Calculated properties

1. amorphous SiO2 surface model (OH coverage = 4.1 nm⁻²), band of the Mo-Cl stretch of Cl bonded to Mo (one mode per cell) at the reacting site after the step O-H* + (O)2MoCl3* → (O)3MoCl2* + HCl (earlier: MoCl5 binds at O-H and loses Cl as HCl, then the grafted group loses Cl as HCl to another O-H), cell area 1.5 nm²: rev-vdW-DF2 (remark: not checked against measurements; one small patch, and a learned potential made the glass; the product may have lower forms; less sure, as it couples to atoms that were held) IR band intensity per simulation cell (electric field along the surface normal) 30 km/mol